Calculated properties

## KAlH2 [Cmcm]
TASK results
remark: doubtful
hole effective mass (harmonic mean over directions): 0.351 m₀

## Ga4PAsSb2 [I-4]
r2SCAN results
hole effective mass (harmonic mean over directions): 0.131 m₀

## MgCd4Se3Te2 [R3m]
TASK results
hole effective mass (harmonic mean over directions): 0.386 m₀

## PbGa2Te4 [Cccm]
r2SCAN+SOC results
hole effective mass (harmonic mean over directions): 0.450 m₀

## TiSiO4 [I-4m2]
PBEsol results
remark: doubtful
hole effective mass (harmonic mean over directions): 3.913 m₀

## Sr6Bi3IBr2 [C2/m]
HISS results
hole effective mass (harmonic mean over directions): 0.420 m₀
Hill shear modulus: 12.32 GPa
VRH-averaged elastic modulus E: 31.21 GPa
maximum zone-centre vibrational frequency of the computational cell: 136.4 cm⁻¹
alloy formation enthalpy from the R-3m parent compounds Sr2BiI and Sr2BiBr: 4.142 meV/atom
Poisson's ratio νH in the Hill approximation: 0.267

## KNaCuAs [Ama2]
r2SCAN+D3(BJ) results
hole effective mass (harmonic mean over directions): 0.966 m₀
alloy formation enthalpy from the Cmcm parent compounds Na2CuAs and K2CuAs: 38.92 meV/atom

## MgY2ZrN4 [I-42m]
mBEEF results
hole effective mass (harmonic mean over directions): 1.534 m₀